Simulation summary

According to r²SCAN+U, K2BeVF6 (Fm-3m) has a density of 3.57 g/cc and an energy above the convex hull of competing phases of 109 meV per atom. According to r²SCAN, Ba2PbCl6 (Fmm2) has a mean atomic volume of 31.5 Å³ per atom. According to HSE06, Ge4Ir6As4S9 (Cmc21) has a calculated band-gap energy of 2.18 eV. According to r²SCAN+rVV10 with independent particles and r²SCAN+rVV10's gap, RaGe2Br6 (Cmmm) has a high-frequency dielectric constant ε∞ in the independent-particle approximation of 7.62 and a polarization anisotropy of the absorption onset of 0.19 eV. At the vdW-DF-cx level, GaSi6SCl (P3m1) shows a formation energy per atom of -0.30 eV per atom. At the r²SCAN level, Li6Tl2Si (Cmmm) shows a formation energy per atom of -0.19 eV per atom. At the GGA-PBEsol level, Li3Sn (Fm-3m) shows a formation energy per atom of -0.41 eV per atom. At the HSE06 level, ilmenite NaNbO3 shows a calculated band-gap energy of 5.66 eV. As measured, NaNbO3 (Pbcm) has a band gap of 3.28 eV (approximate).